{"compound": "MnNi2CoB2", "space_group": "Cm", "method": "PET-OMat-S (machine-learned potential)", "bulk modulus [GPa]": 218}
{"compound": "CuAu-type InGaAs₂", "method": "PBEsol", "bulk modulus [GPa]": 61}
{"compound": "diamond-cubic Ge", "space_group": "No. 227", "method": "PBE", "bulk modulus [GPa]": 60, "experiment": "bulk modulus = 74.9 GPa (diamond, 0 K)"}
{"compound": "Ti₄NbN₅", "space_group": "No. 139", "method": "MACE-MPA-0 (machine-learned potential)", "bulk modulus [GPa]": 256}
{"compound": "Cd₄TeSeS₂", "space_group": "No. 8", "method": "revPBE", "bulk modulus [GPa]": 41}
{"compound": "Ta₂NbN₃", "space_group": "No. 25", "method": "PET-OMat-S (machine-learned potential)", "bulk modulus [GPa]": 300}
{"compound": "CoCuSn₂", "space_group": "No. 31", "method": "PET-OMat-S (machine-learned potential)", "bulk modulus [GPa]": 94}
{"compound": "ScAlO₃", "space_group": "No. 146", "system": "R3 order with 50% unlike pairs", "method": "SevenNet-0 (machine-learned potential)", "bulk modulus [GPa]": 195, "experiment": "ScAlO3 (GdFeO3-type perovskite, Pnma): bulk modulus = 218 GPa (isothermal, from high-pressure compression)"}
{"compound": "cubic BaSnO₃", "method": "PBE", "bulk modulus [GPa]": 133, "experiment": "bulk modulus = 146 GPa (cubic, ceramic)"}
{"compound": "CdHgSTe", "space_group": "No. 156", "method": "PBEsol", "bulk modulus [GPa]": 48}
{"compound": "Nb₆CN₂", "space_group": "No. 162", "system": "P-31m order with 33% unlike pairs", "method": "MACE-MPA-0 (machine-learned potential)", "bulk modulus [GPa]": 252}
{"compound": "In₂GaAsSb₂", "space_group": "No. 156", "method": "PBE", "bulk modulus [GPa]": 42}